K2H2Se in C2/c
functional: r²SCAN
electron effective mass along b: 0.85 m0
electron effective mass m_e* at 16° from the (001) normal: 0.97 m0
electron m* at 16° relative to the a axis: 1.7 m0